Simulation summary

CdGeN2 (I-42d, No. 122) | DFT-r2SCAN | high-frequency dielectric constant ε∞ (r2SCAN) 6.28
K2Mo3S4 (R-3, No. 148) | DFT-r2SCAN | volume 22.8 Å^3/atom
KIn3Cr2VCl12 (P1, No. 1) | DFT-r2SCAN | enthalpy of formation -1.43 eV atom⁻¹
HfBe2(10-12) slab (P6/mmm, No. 191) | DFT-r2SCAN | E_surf 2.47 J/m2
wolframite-type GaTaO4 | DFT-HSE06 | calculated minimum direct band gap 5.38 eV
CeSiO4 (I41/amd, No. 141) | DFT-r2SCAN | shear modulus 62 GPa | E-modulus 166 GPa
CsRhPd3Te2 (Amm2, No. 38) | DFT-r2SCAN (remark: the magnetic order is undecided) | net spin moment 0.00 μB/atom
LuScC (R3, No. 146) | DFT-r2SCAN | net spin moment 0.00 μB/atom
AgCuSiS3 (Cc, No. 9) | DFT-HSE06 | volume 19.5 Å^3/atom
SnSi2O5 (Pnna), (010) surface | DFT-r2SCAN (remark: may be polar) | E_surf 2.40 J/m2
Cs6Sb2Se7 (P21), (100) surface | HSE06, as a correction to r2SCAN+rVV10 | E_vac − E_VBM (HSE06) 3.52 eV | electron affinity χ of the lowest-energy surface calculated with HSE06 1.29 eV
NaRuO3 (R-3) | DFT-r2SCAN | volume 12.3 Å^3/atom
Cs2Ru8Ir4Al7Ge3Si2 (P4mm) | r2SCAN+rVV10 | B0 77 GPa
alpha-GaGeTe | r2SCAN+rVV10 | net spin moment 0.00 μB/atom
Cs6Zn2O5 (Cm, No. 8) | r2SCAN+rVV10 | net spin moment 0.00 μB/atom
BaThSc2Ge2N (P4/nmm, No. 129) | DFT-r2SCAN | volume 23.0 Å^3/atom
NaTi5O4 (R3m), (0001) surface | r2SCAN+rVV10 | E_surf 1.10 J/m2
TlIn2(OH)F8·H2O (P21/m, No. 11) | HSE06+D3 | volume 13.7 Å^3/atom
Li32ScHf15N31 (Cm) | DFT-r2SCAN | net spin moment 0.00 μB/atom
gamma-WO3 | DFT-r2SCAN | Gibbs free energy of OH adsorption 2.45 eV | oxygen evolution overpotential η 1.22 V | ΔG_O* − ΔG_OH* 2.28 eV | unsigned offset of the step free energy ΔG(OH → O) from 1.6 eV 0.68 eV
Sr3MgCdAs2Se2 (P63mc, No. 186), neutral Se vacancy (V_Se), Se-rich | r2SCAN+rVV10 | formation energy 5.21 eV
CsK3LaBi3S8 (R-3m) | r2SCAN+rVV10 | B0 43 GPa
Zn3BeSe4 (P-43m, No. 215) | r2SCAN+rVV10 | net spin moment 0.00 μB/atom
WO2 (Pbcn) | r2SCAN+U | site magnetic moment (max.) 0.89 Bohr magnetons | μ0M 0.00 T | magnetic energy difference ΔE = E_other − EFM (lowest-energy other order) -26 meV per magnetic atom
SrLa7Cr4Ru4O24 (Pm, No. 6) | DFT-r2SCAN (remark: the magnetic order is undecided) | net spin moment 0.12 μB/atom
NaCdInI2Br2 (Pnma, No. 62) | DFT-r2SCAN | enthalpy of formation -1.03 eV atom⁻¹
Ca5La4Ge10 (Amm2, No. 38) | DFT-r2SCAN | density 5.11 g cm⁻³ | formation energy ΔEcp relative to the most competing phases 43 meV per atom | atomization energy per atom 4.21 eV atom⁻¹ | DOS(EF) 0.45 per eV per atom
Li24MgZn7P4 (P3m1) | DFT-r2SCAN | density 2.49 g cm⁻³ | formation energy ΔEcp relative to the most competing phases 37 meV per atom | atomization energy per atom 2.16 eV atom⁻¹ | DOS(EF) 0.15 per eV per atom
BaIr3O6 (Cmcm, No. 63) | DFT-r2SCAN | B0 106 GPa
Y16Ni15PoO56 (R-3m, No. 166) | r2SCAN+U | density 5.86 g cm⁻³ | formation energy ΔEcp relative to the most competing phases 71 meV per atom | DOS(EF) 0.15 per eV per atom
ordered CuIn0.25Ga2.75As2S2 (P-4m2, No. 115) | DFT-r2SCAN | calculated band gap Eg 0.47 eV
Mg4PoSe3 (P-6m2, No. 187) | G0W0 with spin-orbit coupling | calculated band gap Eg 0.80 eV